Simulation summary

The band of the O-H stretch of OH bonded to Hf and Si (one mode per cell) at the reacting site after the step O-H* + HfCp(NMe2)3 → O-Hf(NMe2)3* + CpH on α-cristobalite SiO2(101) with 4.9 single silanols per nm² (1.6 nm² cell) was studied in r2SCAN+rVV10 (remark: not checked against measurements; the product may have lower forms), where its IR intensity per cell from the dynamic dipole normal to the surface equals 7.8 km/mol.